According to ωB97X-D3(BJ), gaseous SnClI⁺ (doublet, cation of: chloroiodotin) has a Hirshfeld charge of the tin atom of 0.74 e, a Hirshfeld charge of the chlorine atom of -0.05 e, a Hirshfeld charge of the iodine atom of 0.31 e, a Sn Hirshfeld spin population of 0.00, a Cl Hirshfeld spin population of 0.24 and an I Hirshfeld spin population of 0.76.
At the optB88-vdW//PBE0-D3(BJ) level, the gas-phase reaction AlH2(EtCp) → AlH(EtCp) + H (remark: not checked against measurements) shows a reaction enthalpy ΔrH at T = 298 K of 326.5 kJ/mol.